DD-r2SCAN gives an indium-on-zinc antisite (InZn) in Ga1 In1 O4 Zn1 [No. 10] (with its cations ordered, in its lowest form at each charge) (remark: not checked against measurements) a relaxation volume (charge state +1, electron reservoir at the VBM) of 8.5 Å³, a defect relaxation volume in charge state +1 at EF = E_CBM of 12.2 Å³, a biaxial strain coefficient of the formation energy ((001) plane, tensile strain positive) in charge state +1, Fermi energy at the valence-band maximum of 12 meV/% and a dE_f/dε (uniaxial stress ∥ [100], tensile ε > 0, q = +1, EF = E_VBM) of -12 meV/%.
transition-state theory on optB88-vdW//r2SCAN+rVV10 gives the reaction RuCp2 → C10H9Ru* + H* (by C-H scission, with the H going to the surface's N; RuCp2 = bis(cyclopentadienyl)ruthenium) at a full inhibitor layer of ethanol (bound by EtOH → C2H5O* + ½ H2; 6.7 per nm²), less one molecule per cell, on clean (100) surface of TiN (1.78 nm² cell, gas at 10 Pa) (remark: not checked against measurements; a lower path may exist; with estimated vibrations) a log10 of the reverse rate constant in s⁻¹ at 250 °C of 11.7.
rev-vdW-DF2 predicts that zinc cluster (n = 2) on a monolayer WSe₂ support (unreacted with the surface) (remark: the same calculation in r2SCAN+rVV10 missed its lab check) has an energy of the heaped or upright form less the flat-lying form of 0.17 eV.
RPBE//rev-vdW-DF2 predicts that the reaction H2O* + Cl* → HCl* + OH* on Ru(0001) (remark: not checked against measurements) has a reaction energy with each species adsorbed separately of 1.50 eV.